Calculated properties

At the SCAN+rVV10 level, a neutral V-on-P antisite (9-fold site) in VNiP (space group P-62m) (27-atom cell, from the pure elements) (remark: doubtful: it includes the strain energy of another functional's geometry) shows a formation energy of 3.16 eV.

At the rMS-RPBEl level, Y at the Ir position in trigonal IrGe4 (space group P3121) (substituted fraction x = 1/6) shows a density of states within about 0.4 eV of the Fermi level of 0.312 states/eV per atom.

At the HSE06 level, monoclinic ZrTa5Ru6 (space group P2/m) (remark: doubtful: it includes the strain energy of another functional's geometry) shows a formation energy of -0.55 eV/atom.

According to PET-OMat-S (machine-learned potential), Nb at the Mo position (12-fold site) in tetragonal Mo3B2 (space group P4/mbm) (substituted fraction x = 1/18) has a substitution energy of -0.20 eV.

According to r2SCAN, a neutral Zn interstitial in trigonal BaSrZn2SiSn (space group P3m1) (supercell size: 24 atoms) has a largest shift of a host atom of 1.594 Å.

According to r2SCAN, Ru substituting for Rh in WRh3 (space group P63/mmc) (1 in 18) has a substitution energy of 0.11 eV.

At the HSE06 level, the (101) face of tetragonal ZrTiAg (space group P4/nmm) (slab thickness = 9.7 Å) shows a work function of 3.66 eV.

According to TM, orthorhombic BaNiGa2 (space group Cmcm) has a density of states within about 0.2 eV of the Fermi level of 0.598 states/eV per atom.

At the r2SCAN level, the (100) face of orthorhombic Hg3SSe2 (space group Cmc21) (slab thickness = 6.4 Å) shows an ionization potential of 5.86 eV.

At the PBEsol level, the (100) surface of SrCo2Ga5 (space group Immm) (4.0 Å film) shows a surface energy of 1.20 J/m2.

At the HSE12s level, La at the Y position in tetragonal Mg2YPd3 (space group P4/mmm) (substituted fraction x = 1/4) shows a density of states within about 0.4 eV of the Fermi level of 0.379 states/eV per atom.

At the r2SCAN level, the (0001) face of hexagonal magnesium boron nitride (space group P63/m) (slab thickness = 4.5 Å) shows a surface energy of 0.78 J/m2.

According to r2SCAN, a neutral Ge vacancy (next to 6 Nb and 3 Pd) in NbPdGe (space group P-62m) (27-atom cell) has a mean outward shift of the defect site's first shell of neighbours of -0.161 Å and a largest shift of a host atom of 0.359 Å.

According to HSE06, the (010) face of monoclinic Li3AlGa2O6 (space group Cm) (slab thickness = 13.8 Å) has a calculated band gap of 3.30 eV.

According to vdW-DF-C09, the (110) surface of Rb2PdF3Br (space group Amm2) (5.4 Å film) (remark: doubtful: the cells may differ in a second way, such as a distortion that only some of them made, so their differences needn't come from the stated change) has an ionization potential of 4.69 eV.

According to HSE06, tetragonal MnPd4Al5 (space group P4/mmm) has a calculated band gap of 0.00 eV.